DFT results

Within HSE06 hybrid DFT, Mg7CdV8O16 (space group #2) is found to have a density of 4.99 g/cm³ and an energy above competing phases of 94 meV/atom.